Simulation summary

LDA gives Ni3Sb2As2 in P21/c, no. 14 a density of states within about 0.4 eV of the Fermi level of 0.517 states/eV per atom. PBEsol predicts that a neutral Y vacancy in Mg3Y3AgZn2 in P31m (27-atom cell) has a density of states within about 0.4 eV of the Fermi level of 0.845 states/eV per atom. r²SCAN+D3(BJ) predicts that Zn2RhTa in P4mm, no. 99 has a density of states within about 0.4 eV of the Fermi level of 0.413 states/eV per atom. PBEsol gives AlZn2CaSi in I-4m2, no. 119 a density of states within about 0.4 eV of the Fermi level of 0.226 states/eV per atom. vdW-DF3-opt1 predicts that Ge-site As in NiPdGe in P4/nmm, no. 129 (1 in 8) has a density of states within about 0.4 eV of the Fermi level of 0.316 states/eV per atom. r2SCAN gives In-site Mg (next to 3 As, 2 In and 1 Sb) in In3AsSb2 in P1, no. 1 (1 in 18) (remark: doubtful) a density of states within about 0.4 eV of the Fermi level of 0.316 states/eV per atom. r²SCAN+D3(BJ) predicts that Ti6CSb2 in P-62m, no. 189 has a density of states within about 0.4 eV of the Fermi level of 0.831 states/eV per atom. HSE12s predicts that a neutral Ba self-interstitial in In6ZnBa in P4/mmm, no. 123 (32-atom cell) has a density of states within about 0.4 eV of the Fermi level of 0.295 states/eV per atom. PBEsol gives Al3ZrHf in C2, no. 5 a density of states within about 0.4 eV of the Fermi level of 0.545 states/eV per atom. PBEsol predicts that Zr-site Pd (8-fold site) in D88 Zr5Si3 (1 in 20) has a density of states within about 0.4 eV of the Fermi level of 0.584 states/eV per atom. optB88-vdW gives Pt3ScLa2Si4 in P-4m2, no. 115 a density of states within about 0.4 eV of the Fermi level of 0.426 states/eV per atom. r²SCAN-L predicts that Ga12NiLu4 in Im-3m, no. 229 (remark: doubtful) has a density of states within about 0.4 eV of the Fermi level of 0.229 states/eV per atom. WC gives Sb-site As in LaYSbBi in R3m, no. 160 (1 in 7) a density of states within about 0.4 eV of the Fermi level of 0.200 states/eV per atom. HSE06 predicts that a neutral Pt vacancy defect in Zn2Pd9Pt in P4/mmm, no. 123 (48-atom cell) has a density of states within about 0.4 eV of the Fermi level of 0.750 states/eV per atom. HSE06 gives GaPt10Ir2Mn3 in Pmm2, no. 25 (far pair) a density of states within about 0.4 eV of the Fermi level of 0.480 states/eV per atom, a spin polarisation near the Fermi level of 14.48 %, a net spin moment of the cell of 13.45 μB and a largest spin moment on one atom of 4.307 μB. N12 gives S-site P (site 3 of 5) in Sn4S5SeTe2 in Pm, no. 6 (1 in 10) a density of states within about 0.4 eV of the Fermi level of 0.231 states/eV per atom.